Interstitial Nb in diamond cubic Si (Fd-3m) (net spin 3 μB at charge +2 and 2 μB at charge +1) was studied in HISS + one-dimensional multiphonon theory with HSE06 coupling (remark: such values missed their lab check badly, and real capture can be far faster), where its direct multiphonon capture cross-section at 300 K (hole capture at charge +1) equals 3.5e-20 cm².
A nickel-on-aluminum substitution in wurtzite aluminum nitride (net spin 2 μB at charge -1 and 1 μB at charge -2) was studied in DD-r2SCAN + one-dimensional multiphonon theory with HSE06 coupling (remark: other routes probably dominate; such values missed their lab check badly, and real capture can be far faster), where its direct multiphonon capture cross-section at 300 K (electron capture at charge -1) equals 5.6e-20 cm².
A gallium–nitrogen divacancy in α-gallium(III) nitride (net spin 2 μB at charge +2 and 1 μB at charge +1) was studied in DD-r2SCAN + one-dimensional multiphonon theory with HSE06 coupling (remark: such values missed their lab check badly, and real capture can be far faster), where its direct multiphonon capture cross-section at 300 K (hole capture at charge +1) equals 1.7e-19 cm².
Within HISS + one-dimensional multiphonon theory with HSE06 coupling, a lithium-on-gallium substitution in β-gallia (C2/m) (on the Ga site with 4 O neighbours at a mean 1.84 Å, net spin 2 μB at charge 0 and 1 μB at charge -1) (remark: the host also self-traps holes; from an extrapolated curve; near or past the s-wave limit, so it only shows fast capture; such values missed their lab check badly, and real capture can be far faster) is found to have a direct multiphonon capture cross-section at 300 K (hole capture at charge -1) of 1.2e-14 cm².